{"formula": "Fr5HBr4", "sg": "I4/m", "xc": "r²SCAN", "remark": "without LO-TO splitting", "highest phonon wavenumber at q = 0 (without LO–TO splitting) [cm⁻¹]": 412}
{"formula": "orthorhombic MgZn2Al3", "sg": "No. 65", "case": "lattice fixed to that of MgZn2Ga3", "xc": "HSE", "remark": "without LO-TO splitting", "highest phonon wavenumber at q = 0 (without LO–TO splitting) [cm⁻¹]": 292}
{"formula": "tetragonal Mg2SnSiN4", "sg": "No. 121", "case": "[100] axis strained uniaxially by -3%", "xc": "r²SCAN", "remark": "without LO-TO splitting", "highest phonon wavenumber at q = 0 (without LO–TO splitting) [cm⁻¹]": 789}
{"formula": "cubic W3Ge", "sg": "No. 223", "case": "lattice fixed to that of Cr3Ge", "xc": "GGA-PBEsol", "remark": "without LO-TO splitting", "highest phonon wavenumber at q = 0 (without LO–TO splitting) [cm⁻¹]": 417}
{"formula": "rhombohedral Sr2CuGa", "sg": "No. 160", "xc": "GGA-PBEsol", "remark": "without LO-TO splitting", "highest phonon wavenumber at q = 0 (without LO–TO splitting) [cm⁻¹]": 183}
{"formula": "LiCu3TiTe4", "sg": "P-43m", "xc": "GGA-PBEsol", "remark": "without LO-TO splitting", "highest phonon wavenumber at q = 0 (without LO–TO splitting) [cm⁻¹]": 339}
{"formula": "tetragonal MgPt5P", "sg": "No. 123", "xc": "GGA-PBEsol", "remark": "without LO-TO splitting", "highest phonon wavenumber at q = 0 (without LO–TO splitting) [cm⁻¹]": 347}
{"formula": "monoclinic Ga3AlN3As", "sg": "No. 6", "case": "biaxial ε_∥ = +2.4%, (001) plane", "xc": "GGA-PBEsol", "remark": "without LO-TO splitting", "highest phonon wavenumber at q = 0 (without LO–TO splitting) [cm⁻¹]": 585}
{"formula": "tetragonal Pt2AuAg3", "sg": "No. 123", "case": "at 3 gigapascals", "xc": "GGA-PBEsol", "remark": "without LO-TO splitting", "highest phonon wavenumber at q = 0 (without LO–TO splitting) [cm⁻¹]": 194}
{"formula": "Sr2SiF8", "sg": "C2/m", "xc": "HSE", "remark": "without LO-TO splitting", "highest phonon wavenumber at q = 0 (without LO–TO splitting) [cm⁻¹]": 816}
{"formula": "Mg2PH", "sg": "R-3m", "xc": "PET-OMat-S (machine-learned potential)", "remark": "doubtful: it relaxed to a cell whose proportions differ from the given one's by over 8%; without LO-TO splitting", "highest phonon wavenumber at q = 0 (without LO–TO splitting) [cm⁻¹]": 734}
{"formula": "orthorhombic AgSbSe2", "sg": "No. 62", "case": "lattice fixed to that of AgSbS2", "xc": "r²SCAN", "remark": "without LO-TO splitting", "highest phonon wavenumber at q = 0 (without LO–TO splitting) [cm⁻¹]": 249}